First-principles data

Compound; Space group; Functional; net spin moment [μ_B/atom]; measured
orthorhombic lithium zinc nitride (LiZnN); Pnma; HSE; 0.00; -
orthorhombic B2Co3W4; Cmmm; r²SCAN; 0.00; -
ZrFe6Al6; Immm; r²SCAN; 0.92; -
tetragonal FeMgRu4Sb2; I41/amd; r²SCAN+rVV10; 0.51; -
rhombohedral CaHfN2; R-3m; r²SCAN+rVV10; 0.00; -
orthorhombic InLa2Sn2; Immm; r²SCAN; 0.00; -
orthorhombic lithium magnesium nitride (LiMgN); Pnma; r²SCAN; 0.00; -
KRuO3; Cmcm; GGA-PBE; 0.00; -
hexagonal molybdenum trioxide (MoO3); P63; r²SCAN; 0.00; -
tetragonal AsPuTe; P4/nmm; r²SCAN+rVV10; 0.00; -
orthorhombic Os2W; Cmcm; GGA-PBE; 0.00; -
cubic lead carbonate (PbCO3); P213; r²SCAN; 0.00; -
orthorhombic AlCoFeO4; Imma; r²SCAN+U; 1.14; AlCoFeO4 (spinel, Fd-3m): saturation moment per atom 0.133 μB (0 K)
tetragonal F8Na2Pu; I4/mmm; r²SCAN; 0.18; -
monoclinic H3IO2; Cm; r²SCAN+D4; 0.00; -
Ni2CoSe3; P63/mmc; r²SCAN; 0.00; -
SrPd3P; P4/nmm; r²SCAN; 0.00; -
rhombohedral Al3CuHf2; R-3m; r²SCAN; 0.10; -
monoclinic Ag2Mg2O6Te; C2/m; r²SCAN; 0.00; -
tetragonal zircon bismuth vanadate; I41/amd; r²SCAN; 0.00; -
orthorhombic RhRu2V; Cmcm; r²SCAN; 0.10; -
orthorhombic HfO4Sn; P21212; r²SCANh; 0.00; -
orthorhombic FeMnS2; Pna21; r²SCAN; 0.25; -
tetragonal Ga2IrPtY; P4/nmm; GGA-PBE; 0.00; -